monoclinic ZrO2, native Zr interstitial, charge +1, spin 1/2, about C1 symmetry, nucleus: Zr with 7 O at 2.13 to 2.29 Å and 1 Zr at 2.76 Å, 2.76 Å from the atom with the most spin
functional: DFT-HSE06
remark: hardly checked against measurements for such a metal; the orbital term is left out, and may be large; the isotropic part lacks core polarization
Zr-91 spin-dipolar hyperfine constant A_dip (A∥ = A_iso + 2A_dip): -14.2 MHz

ordered Hf0.5Zr0.5O2 (Pc), complex formed by a vacancy on the O sublattice and a vacancy on the Zr sublattice, polar orthorhombic phase, Hf and Zr in alternate (001) planes, charge -3, spin 1/2, on the O site with 1 Hf and 2 Zr at a mean 2.11 Å, about C1 symmetry, nucleus: Zr with 6 O at 2.00 to 2.28 Å, with the most spin
functional: PBEsol on HSE06 geometries
remark: the isotropic part lacks core polarization
Zr-91 spin-dipolar hyperfine constant A_dip (A∥ = A_iso + 2A_dip): -13.9 MHz